Simulation summary

unsupported 8-cation-layer (011) slab cleaved from ferroelectric o-ZrO2 (Pca21), polar axis c, with 1 × (O replaced by NH) on each face per 38 Å² cell
functional: r2SCAN+rVV10
remark: not checked against measurements; it may have no barrier to the lower form; only metastable
mean bond length of N bound to 4 cations inside the film: 2.14 Å
mean Bader charge, N with CN = 4 (cations), inside the film: -1.67 e